BeTa2 (I4/mcm, no. 140) by hybrid DFT (HSE06) (remark: not checked against measurements) → spin-summed Fermi surface area 23.0 Å⁻², Fermi velocity averaged over the Fermi surface 5.25 ×10⁵ m/s, DOS at E_F 0.440 states/(eV atom)